compound & symmetry & case & method & remark & result \\
\hline
HfSiO4 & I41/amd & Cu on Hf's site, net spin 3 μB at charge 0 and 2 μB at charge -1 & r²SCAN & the same atoms are lower as another defect; the spin is unsure; such values missed their lab check & effective harmonic phonon energy of the q = 0 potential energy curve in the 0/-1 configuration coordinate diagram 27 meV; energy released on relaxing charge state -1 from the equilibrium geometry of charge state 0 to its own 0.67 eV; Huang–Rhys factor for lattice relaxation after the charge-state change 0 → -1, evaluated in charge state -1 14; effective harmonic phonon energy of the q = -1 potential energy curve in the 0/-1 configuration coordinate diagram 34 meV; emission FWHM at 0 K for electron capture in charge state 0 0.49 eV \\
H at a subsurface interstitial site of Rh(100) & - & the most weakly bound atom of an adsorbed layer of 10.4 H atoms/nm² (6 per cell), with the others left on the surface, most stable site 2.15 to 4.3 Å deep & rev-vdW-DF2 & this method missed its lab check on pure metals & energy referenced to hydrogen adsorbed on the surface 0.78 eV \\
O(2×2)/Ru(0001) surface with hcp-site O at 1/4 ML coverage & - & C atom (bonded to 3 H and N; C-N 1.47 Å; one of 3 alike) of intact adsorbed Hf(NEtMe)4, coverage 0.57 per nm² & r²SCAN+rVV10 & - & length of the shortest carbon–hydrogen bond 1.09 Å; distance from C to its farthest bonded H neighbor 1.10 Å; height relative to the topmost heavy atom of the surface before adsorption 1.8 Å \\
hafnium nitride (HfN) & Fm$\bar{3}$m, no. 225 & W replacing Hf at the metal-centered coherent twin boundary (cations on the twin plane), (111), & r²SCAN & not checked against measurements; the reference site may not be converged & E$_{seg}$ at the site nearest the fault plane, negative for binding 0.299 eV; segregation energy at the lowest-energy site near the fault (negative = bound) -0.031 eV; Δγ per 1% of sites (dilute random solution estimate) 1.9 mJ/m² \\
reaction Cu(hfac)2(g) + 16 O3(g) + 5 H2(g) → Cu(s) + 10 CO2(g) + 16 O2(g) + 12 HF(g) & - & hfac: hexafluoroacetylacetonate & RPBE//rev-vdW-DF2 & this method missed its lab check, putting depositions too far uphill & electronic contribution to the reaction energy -64.91 eV; Δ$_{r}$G at 200 °C, p$_{i}$ = 1 bar for every gas -75.86 eV; Δ$_{r}$G at 300 °C, p$_{i}$ = 1 bar for every gas -78.28 eV; Δ$_{r}$G at 400 °C, p$_{i}$ = 1 bar for every gas -80.65 eV \\
aluminum nitride (AlN) & - & vacancy-silicon pair (VAl–SiAl), charge -1, spin 1/2, about C1 symmetry, nucleus: Al with 4 N at 1.87 to 1.90 Å, 1.87 Å from the atom with the most spin, the higher in isotropic coupling's size of 2 such & r²SCAN on HSE06 geometries & - & ²⁷Al C$_{Q}$ 3.89 MHz; local spin population from Voronoi analysis -0.003 electrons \\
the reaction CH3CHCH* → CH3CCH* + H* on Al/Cu-terminated θ-CuAl2(101) & - & - & harmonic transition-state theory on rev-vdW-DF2 & this method missed its lab check on barriers & log10 of the forward rate coefficient in s⁻¹ at 200 °C 1.6; log10 of the forward rate coefficient in s⁻¹ at 300 °C 3.5; log10 of the forward rate coefficient in s⁻¹ at 400 °C 4.9; log10 of the site-normalized backward rate constant in s⁻¹ at unit coverages, 300 °C 4.5 \\
scission of surface-bound CNH$_{2}$ into surface-bound NH$_{2}$ and a carbon adatom on the Co/Si termination of CoSi$_{2}$(110) & - & - & r²SCAN+rVV10//rev-vdW-DF2 & the same calculation in rev-vdW-DF2 missed its lab check & activation barrier relative to the adsorbed reactant 1.38 eV \\
amorphous SiO$_{2}$ with a surface OH concentration of 4.1 × 10¹⁴ cm⁻² & - & etch step (*O)2SiF(OH) + HF(g) + NH3(g) → (*O)2SiF2 + H2O(g) + NH3(g) (HF replacing OH, with NH3 as the proton's relay), at a site where one Si atom starts bonded to F at 1.59, O at 1.59, O at 1.61, O at 1.63 Å, 1.45 nm² cell & ωB97M-V//r²SCAN+rVV10 with a CCSD(T) cluster correction & r2SCAN+rVV10 missed its lab check on barriers; a higher saddle may lie on the way; a lower path may exist; one patch of a glass that a learned potential made; one site of one small amorphous model; the products lie above the transition state; the reference surface relaxed to a lower form; the saddle covers only a later part of the step; the surface is metastable, as it has a lower form & activation energy E$_{a}$, referenced to the adsorbed state 0.57 eV; transition-state energy relative to the separated reactants -0.81 eV; overall barrier including desorption (largest rise from any state to a later one) 1.10 eV \\
SiO$_{2}$ on the Si$_{3}$N$_{4}$ substrate & - & N dangling bond (backed by two Si) with Se in place of the N (charge -2; 3.7 Å into the amorphous Si3N4 from the interface; nearest its centre are Se at 0.0 Å, Si at 2.4 Å and Si at 2.4 Å) in a stack & PBEsol on HSE06 geometries & atoms' shifts narrowly missed their lab check; one small model of the interface; atoms move off their sites & initial-state Si 2p core-electron binding energy shift (ΔCEBE) induced by the defect on one atom lying 3.8 Å from its centre, the higher in value of 2 classes at that radius -1.04 eV; defect-induced N 1s BE shift in the initial-state approximation (one atom, 3.8 Å from the defect center) -0.83 eV \\
CH$_{3}$CH$_{2}$CH$_{2}$CH$_{2}$/TiSi(210) (Si termination, lattice parameters b < c < a) & - & - & rev-vdW-DF2 & - & net adsorbate charge (Bader partitioning of the electron density) -0.65 e; work function shift on adsorption at 1 adsorbate per 0.97 nm² -0.65 eV; upper end of the adsorbate's harmonic vibrational spectrum 3014 cm-1 \\
γ-InSe (R3m) doped with Cl on 3.12% of the Se sites (5.3×10²⁰ cm⁻³) & - & bulk layered crystal, periodic array of neutral dopants, site beside 3 In (in its layer's upper half, along z), at the undoped r2SCAN+rVV10 lattice, no spin-orbit coupling & TASK on r²SCAN+rVV10 geometries & the same calculation in HSE06 missed its lab check; the sampled k-points may miss some valleys & electron effective mass from the plasma frequency 0.432 m_0; unscreened plasma frequency 1.30 eV \\
wurtzite BeO & P63mc & Br migration by the interstitial mechanism, path: the lowest for long-range travel within one plane, charge +1 & HSE06 & a rival form or path lies close; not checked against measurements & ΔP$_{min}$, lowest principal value of the transition-state elastic dipole tensor less the orientational average of the ground-state one (P > 0 for expansion) -7.2 eV; middle principal value of the elastic dipole difference between the transition state and the orientational average of the ground state, positive for expansion -0.1 eV; ΔP$_{max}$, largest principal elastic dipole of the transition state after subtracting the orientation-averaged ground-state dipole (positive for dilatation of the crystal) 4.1 eV \\
amorphous indium-zinc oxide (5:1 In:Zn) & - & In atom (neighbours O at 2.12, 2.17, 2.18, 2.26 and 2.31 Å; H at 1.94 Å; nearest metal Zn at 3.22 Å; 1.94 Å from the defect) at interstitial H (charge -1; as H on metal; nearest metals In at 1.9 Å, In at 2.0 Å, In at 2.9 Å, In at 3.1 Å and In at 3.3 Å) & r²SCAN & such values missed their lab check, which had only other elements; a learned potential made the glass; usually not the lowest form at this charge; includes a lasting rearrangement of the glass & ¹¹⁵In NMR quadrupolar coupling parameter C_Q 178 MHz; asymmetry η$_{Q}$ of the quadrupole coupling tensor 0.56 \\
C on Si's site near the interface of SiO2 on 4H-SiC(11-20) & - & 3.8 Å into the 4H-SiC from interface 1, at a site bonded to 4 C & TASK & one site in one model; shallow levels aren't counted & stable charge state q for all Fermi levels in the 4H-SiC gap 0.00 e \\
bare Ir(111) slab & - & N atom (in a molecule with no bond to the surface; bonded to H and 2 Si) of intact adsorbed SiMe3(NHSiMe3), coverage 0.98 per nm² & r²SCAN on r²SCAN+rVV10 geometries & at best metastable, as a reacted form is lower & ground-state Bader charge of N -1.96 e; Bader charge of N with the core hole (hole charge included) -1.57 e; Bader electron gain ΔN of the adsorbate in response to core ionization (overestimates the transferred charge) 0.31 \\
O in a subsurface interstitial site below the Si-terminated (011) face of RhSi in the MnP structure & - & axes b < a < c, the most weakly bound atom of an adsorbed layer of 10.1 O atoms/nm² (8 per cell), with the others left on the surface, most stable site up to 2.15 Å deep & rev-vdW-DF2 & the layer reconstructs the surface, and other reconstructions may be lower; a whole plane shifted sideways, so it may depend on the slab's size; metastable, as a structure with a displaced host atom lies lower & Δr$_{max}$ of the host atoms (due to all O in the cell) 2.12 Å; host-lattice strain energy per cell due to all O atoms 9.32 eV \\
Mo & Im-3m & free-standing 4.91 nm thick (110) film, 22 atomic layers, 300 K, current along [001] & RPBE on rescaled r²SCAN geometries & not checked against measurements & width-normalized ballistic conductance 78.3 G₀/nm; Sharvin conductance per unit cross section G$_{Sh}$/A 1.23 ×10¹⁵ S/m²; ballistic conductance per unit area relative to bulk 0.986; fraction of bulk conductivity at the same constant scattering time 0.905 \\
zinc-blende SiGe & - & manganese substitutional on silicon (MnSi), an ordered alloy, charge +1, spin 1, about Td symmetry, nucleus: Si with 4 Ge at 2.40 Å, 6.79 Å from the atom with the most spin, mean of 12 alike & r²SCAN on HSE06 geometries & may be spin-contaminated & local spin population from Voronoi analysis -0.004 electrons \\
gas-phase addition Mo((CH3)3CN)2Cl2 + SiH2Cl2 → Mo(SiH2ClNC(CH3)3)((CH3)3CN)Cl3 & - & - & PW6B95-D3(BJ)//ωB97X-D3(BJ) & not checked against measurements & H(products) − H(reactants) at 298 K -42.2 kJ mol⁻¹ \\
Al7BN8 & Cm & Cr on B's site, an ordered alloy & DD-RSH-CAM & this method missed its lab check on levels & ZPL position for hole capture by a center of charge -1 3.35 eV; E$_{rel}$ (h⁺ capture at q = -1) 0.98 eV; ⟨ħω⟩ (h⁺ capture, initial q = -1) 78 meV; lower limit of the Huang-Rhys parameter for hole capture at q = -1 12.7; crossing-point barrier for nonradiative multiphonon hole capture by the center in charge state -1 1.42 eV; peak photon energy emitted if hole capture by the -1 charge state is radiative 2.36 eV \\
interstitial H near the interface of SiO2 on Si0.5Ge0.5(001) strained to Si & - & 4.0 Å into the Si0.5Ge0.5 from interface 2, bonded to 2 Si at charge +1, bonded to 1 Si at charge -1 & HSE06 & one site in one model & spin-only total magnetic moment of the supercell, charge state -1 0.00 μ_B; shortest bond length of the H atom, to Si, charge state -1 1.588 Å; IAO-based partial atomic charge on H at total charge -1 -0.21 e \\
amorphous indium-gallium oxide (2:1 In:Ga) & - & O atom (neighbours In at 2.05 Å (which has 7 O), In at 2.09 Å (5 O), Ga at 2.11 Å (5 O), In at 2.14 Å (5 O); 2.52 Å from the defect) at interstitial H (charge -1; as H on metal; nearest metals Ga at 1.6 Å, In at 2.1 Å, In at 2.6 Å, In at 3.2 Å and In at 3.5 Å) & LAK ΔSCF on r²SCAN geometries & not checked against measurements; a learned potential made the glass; usually not the lowest form at this charge; without the cell's charged background, about 0.2 eV higher per unit of positive charge & O 1s core-level binding energy shift relative to the O average in the defect-free film -0.15 eV \\
surface reaction TaF(a) → Ta(a) + F(a) over Al-terminated Al$_{3}$Ta(110) precovered by F at 8.6 per nm² & - & 1.4 nm² cell & harmonic transition-state theory on RPBE//rev-vdW-DF2 & the surface itself rearranges; the layer rearranges into a higher form than its reference, and a lower one may exist; the barrier may be too high, as the path starts above the reactants' lowest state; the saddle has no imaginary mode on a rigid slab; may be too fast, as any rise to the separated fragments isn't counted & log10 of the forward rate coefficient in s⁻¹ at 200 °C -15.3; log10 of the forward rate coefficient in s⁻¹ at 300 °C -10.5; log10 of the forward rate coefficient in s⁻¹ at 400 °C -7.0 \\